Crystal & Symmetry & Functional & VB spin splitting [meV] & Linear-in-k valence-band spin-splitting parameter [eV Å] & Conduction band spin-splitting energy [meV] & Spin-splitting coefficient α for conduction electrons [eV Å] \\
\hline
Na8As2S & C2/m, no. 12 & r2SCAN + SOC & 0.00 & 0.00 & 0.00 & 0.00 \\
Rb2Sr(CO3)2 & R-3m, no. 166 & r2SCAN + SOC & 0.00 & 0.00 & 0.00 & 0.00 \\
Rb4TlCl5 & I4/m & r2SCAN + SOC & 0.00 & 0.00 & 0.00 & 0.00 \\
GaPSe4 & P21/c & r2SCAN + SOC & 0.00 & 0.00 & 0.00 & 0.00 \\